We ran r²SCAN on Zr2TaB6 (space group P6/mmm) and found that its ωp is 6.96 eV, its root mean square (RMS) electron velocity on the Fermi surface is 9.74 ×10⁵ m/s, its interconnect figure of merit ρλ is 10.2 ×10⁻¹⁶ Ω m², its minimum plasma energy ħω_p is 6.83 eV, its largest principal plasma frequency is 7.02 eV and its best-axis ρλ is 10.2 ×10⁻¹⁶ Ω m². When NbCo3 (space group R-3m) is calculated with r²SCAN, the ωp is 3.03 eV, the root mean square (RMS) electron velocity on the Fermi surface is 2.48 ×10⁵ m/s, the interconnect figure of merit ρλ is 17.1 ×10⁻¹⁶ Ω m², the minimum plasma energy ħω_p is 2.78 eV, the largest principal plasma frequency is 3.14 eV and the best-axis ρλ is 16.6 ×10⁻¹⁶ Ω m². We ran r²SCAN on NbRh2Zn (space group Pmmn) and found that its ωp is 4.22 eV, its root mean square (RMS) electron velocity on the Fermi surface is 4.16 ×10⁵ m/s, its interconnect figure of merit ρλ is 12.5 ×10⁻¹⁶ Ω m², its minimum plasma energy ħω_p is 3.27 eV, its largest principal plasma frequency is 5.18 eV and its best-axis ρλ is 8.29 ×10⁻¹⁶ Ω m². We ran r²SCAN on Ag9Zn2Sn (space group P4/mmm) and found that its ωp is 6.60 eV, its root mean square (RMS) electron velocity on the Fermi surface is 10.4 ×10⁵ m/s, its interconnect figure of merit ρλ is 12.4 ×10⁻¹⁶ Ω m², its minimum plasma energy ħω_p is 5.14 eV, its largest principal plasma frequency is 7.23 eV and its best-axis ρλ is 10.7 ×10⁻¹⁶ Ω m². When Mg2Ir2PdZn5 (space group P4/mbm) is calculated with r²SCAN, the ωp is 4.02 eV, the root mean square (RMS) electron velocity on the Fermi surface is 4.93 ×10⁵ m/s, the interconnect figure of merit ρλ is 16.6 ×10⁻¹⁶ Ω m², the minimum plasma energy ħω_p is 3.59 eV, the largest principal plasma frequency is 4.77 eV and the best-axis ρλ is 14.2 ×10⁻¹⁶ Ω m². We ran r²SCAN on SrZn3Sn3 (space group R-3m) and found that its ωp is 4.19 eV, its root mean square (RMS) electron velocity on the Fermi surface is 6.99 ×10⁵ m/s, its interconnect figure of merit ρλ is 21.4 ×10⁻¹⁶ Ω m², its minimum plasma energy ħω_p is 2.18 eV, its largest principal plasma frequency is 4.90 eV and its best-axis ρλ is 16.3 ×10⁻¹⁶ Ω m². We ran r²SCAN on NbCr2P (space group Cmcm) and found that its ωp is 2.28 eV, its root mean square (RMS) electron velocity on the Fermi surface is 2.23 ×10⁵ m/s, its interconnect figure of merit ρλ is 22.5 ×10⁻¹⁶ Ω m², its minimum plasma energy ħω_p is 1.85 eV, its largest principal plasma frequency is 2.78 eV and its best-axis ρλ is 15.8 ×10⁻¹⁶ Ω m². When MgIn3Sn3 (space group R-3) is calculated with r²SCAN, the ωp is 6.04 eV, the root mean square (RMS) electron velocity on the Fermi surface is 8.92 ×10⁵ m/s, the interconnect figure of merit ρλ is 12.9 ×10⁻¹⁶ Ω m², the minimum plasma energy ħω_p is 5.97 eV, the largest principal plasma frequency is 6.18 eV and the best-axis ρλ is 12.3 ×10⁻¹⁶ Ω m². When Y6CoS4 (space group Cmcm) is calculated with r²SCAN, the ωp is 2.33 eV, the root mean square (RMS) electron velocity on the Fermi surface is 3.41 ×10⁵ m/s, the interconnect figure of merit ρλ is 33.5 ×10⁻¹⁶ Ω m², the minimum plasma energy ħω_p is 2.01 eV, the largest principal plasma frequency is 2.57 eV and the best-axis ρλ is 27.8 ×10⁻¹⁶ Ω m². We ran r²SCAN on Fe3Zn5 (space group Cmmm) and found that its ωp is 5.89 eV, its root mean square (RMS) electron velocity on the Fermi surface is 7.20 ×10⁵ m/s, its interconnect figure of merit ρλ is 12.1 ×10⁻¹⁶ Ω m², its minimum plasma energy ħω_p is 5.42 eV, its largest principal plasma frequency is 6.16 eV and its best-axis ρλ is 10.1 ×10⁻¹⁶ Ω m². We ran r²SCAN on Sc4Ir2CuZn (space group R-3m) and found that its ωp is 4.87 eV, its root mean square (RMS) electron velocity on the Fermi surface is 5.06 ×10⁵ m/s, its interconnect figure of merit ρλ is 11.0 ×10⁻¹⁶ Ω m², its minimum plasma energy ħω_p is 4.86 eV, its largest principal plasma frequency is 4.88 eV and its best-axis ρλ is 10.9 ×10⁻¹⁶ Ω m². We ran r²SCAN on La3Rh2Ge4 (space group C2/m) and found that its ωp is 2.69 eV, its root mean square (RMS) electron velocity on the Fermi surface is 3.67 ×10⁵ m/s, its interconnect figure of merit ρλ is 27.7 ×10⁻¹⁶ Ω m², its minimum plasma energy ħω_p is 2.05 eV, its largest principal plasma frequency is 3.08 eV and its best-axis ρλ is 23.0 ×10⁻¹⁶ Ω m². We ran r²SCAN+rVV10 on La4SbP2Se (space group P2/m) and found that its ωp is 3.20 eV, its root mean square (RMS) electron velocity on the Fermi surface is 6.44 ×10⁵ m/s, its interconnect figure of merit ρλ is 31.0 ×10⁻¹⁶ Ω m², its minimum plasma energy ħω_p is 3.12 eV, its largest principal plasma frequency is 3.25 eV and its best-axis ρλ is 30.4 ×10⁻¹⁶ Ω m². When CaPd6Bi6 (space group Immm) is calculated with r²SCAN, the ωp is 3.99 eV, the root mean square (RMS) electron velocity on the Fermi surface is 5.09 ×10⁵ m/s, the interconnect figure of merit ρλ is 17.7 ×10⁻¹⁶ Ω m², the minimum plasma energy ħω_p is 3.70 eV, the largest principal plasma frequency is 4.35 eV and the best-axis ρλ is 17.3 ×10⁻¹⁶ Ω m². We ran r²SCAN on SrRhSn2 (space group Cmcm) and found that its ωp is 4.31 eV, its root mean square (RMS) electron velocity on the Fermi surface is 6.42 ×10⁵ m/s, its interconnect figure of merit ρλ is 17.7 ×10⁻¹⁶ Ω m², its minimum plasma energy ħω_p is 3.50 eV, its largest principal plasma frequency is 4.86 eV and its best-axis ρλ is 14.7 ×10⁻¹⁶ Ω m². We ran r²SCAN+rVV10 on Ni5RhTe12 (space group C2/m) and found that its ωp is 2.83 eV, its root mean square (RMS) electron velocity on the Fermi surface is 3.88 ×10⁵ m/s, its interconnect figure of merit ρλ is 27.3 ×10⁻¹⁶ Ω m², its minimum plasma energy ħω_p is 2.29 eV, its largest principal plasma frequency is 3.10 eV and its best-axis ρλ is 23.6 ×10⁻¹⁶ Ω m².